DFT results

Formula; System; Functional; Remark; ΔEB(Ga 1s, initial state) with respect to the pristine-film Ga average [eV]; Initial-state Ga 1s core-level shift (CLS) from the same atom's binding energy in the pristine structure [eV]
am-InGaZnO₄; "Ga atom (bonded to 5 O; 3.48 Å from the defect) at an O vacancy holding one H (charge +1; as H on metal; the missing O was bonded to 1 In, 2 Ga and 1 Zn; nearest metals Ga at 1.9 Å, Zn at 2.1 Å, In at 2.3 Å, Ga at 2.5 Å and Ga at 2.9 Å)"; DFT-r2SCAN; "not checked against measurements; a learned potential made the glass; without the cell's charged background, about 0.2 eV higher per unit of positive charge; with the core hole its sign may differ"; 0.11; 0.05